Simulation summary

1. TeZn (F-43m), strontium dopant on a zinc site (Sr<sub>Zn</sub>): r2SCAN+rVV10 (remark: this charge state isn't settled) r<sub>min</sub>(Sr–Te), charge state q = +1 3.03 Å, Δr(Sr) from the lattice site, q = +1 1.11 Å